DFT results

metallic lithium in Im-3m, -1.5% equibiaxial strain in (001); optB88-vdW; resistivity–mean free path product in the basal plane: 9.334 10⁻¹⁶ Ω m²; ρλ product along [001]: 9.365 10⁻¹⁶ Ω m²; strain-induced change in total energy: -0.111 meV/atom; average in-plane stress (tensile positive): -0.070 GPa